DFT results

ordered LaMg0.25Zn0.75 (space group Im-3m) was studied in r2SCAN meta-GGA, where its polycrystalline longitudinal elastic wave velocity v_l equals 3.629 km/s, its S-wave velocity of the polycrystalline material equals 2.057 km/s and its Debye temperature from elastic constants equals 225.6 K.
Within r2SCAN meta-GGA, ordered Sc0.5Al0.25In0.25N (space group Pmmm) is found to have a polycrystalline longitudinal elastic wave velocity v_l of 8.727 km/s, a S-wave velocity of the polycrystalline material of 5.262 km/s and a Debye temperature from elastic constants of 779.4 K.
ordered In0.25Ga0.75Sb0.5As0.5 (space group Amm2) was studied in PET-OMat-S (machine-learned potential), where its polycrystalline longitudinal elastic wave velocity v_l equals 4.024 km/s, its S-wave velocity of the polycrystalline material equals 2.311 km/s and its Debye temperature from elastic constants equals 250.5 K.
RhCo (space group P63/mmc) was studied in GGA-PBEsol, where its polycrystalline longitudinal elastic wave velocity v_l equals 5.914 km/s, its S-wave velocity of the polycrystalline material equals 3.266 km/s and its Debye temperature from elastic constants equals 470.1 K.
VCoSi (space group F-43m) was studied in PET-OMat-S (machine-learned potential), where its polycrystalline longitudinal elastic wave velocity v_l equals 7.434 km/s, its S-wave velocity of the polycrystalline material equals 4.079 km/s and its Debye temperature from elastic constants equals 571.8 K.
Ga4Al2As3P3 (space group P1) was studied in MACE-MPA-0 (machine-learned potential), where its polycrystalline longitudinal elastic wave velocity v_l equals 5.722 km/s, its S-wave velocity of the polycrystalline material equals 3.094 km/s and its Debye temperature from elastic constants equals 365.5 K.
Si6SnGe5 (space group P31m) was studied in GGA-PBE, where its polycrystalline longitudinal elastic wave velocity v_l equals 5.966 km/s, its S-wave velocity of the polycrystalline material equals 3.648 km/s and its Debye temperature from elastic constants equals 421.6 K.
AlIn3Ga2N6 (space group P1) was studied in MACE-MPA-0+D3(BJ) (machine-learned potential), where its polycrystalline longitudinal elastic wave velocity v_l equals 6.058 km/s, its S-wave velocity of the polycrystalline material equals 3.306 km/s and its Debye temperature from elastic constants equals 465.0 K.
ordered Ta0.25Nb0.75 (space group Fm-3m) was studied in PET-MAD-S 1.6 (machine-learned potential), where its polycrystalline longitudinal elastic wave velocity v_l equals 3.582 km/s, its S-wave velocity of the polycrystalline material equals 1.274 km/s and its Debye temperature from elastic constants equals 163.7 K.
rocksalt scandium(III) nitride was studied in MS2, where its polycrystalline longitudinal elastic wave velocity v_l equals 10.29 km/s, its S-wave velocity of the polycrystalline material equals 6.411 km/s and its Debye temperature from elastic constants equals 933.2 K. Experiment gives ScN (Fm-3m) a Debye temperature of 721 K.
Within GGA-PBEsol, RbCdBr3 (space group Pm-3m) is found to have a polycrystalline longitudinal elastic wave velocity v_l of 3.216 km/s, a S-wave velocity of the polycrystalline material of 1.672 km/s and a Debye temperature from elastic constants of 174.5 K.
Within GGA-PBE, In4AsSbP2 (space group Amm2) is found to have a polycrystalline longitudinal elastic wave velocity v_l of 4.039 km/s, a S-wave velocity of the polycrystalline material of 2.218 km/s and a Debye temperature from elastic constants of 237.8 K.